At the r2SCAN+SOC level, the (100) face of tantalum niobium germanide (TaNb₂Ge₂) (P4/mbm, tetragonal) (d_slab = 6.8 Å) shows a calculated bandgap of 0.00 eV.